Simulation summary

Ag3AsS4 (space group Pmn21), (100) surface, 3.9 Å film by DFT-HSE06 → conduction band minimum below the vacuum level 3.4 eV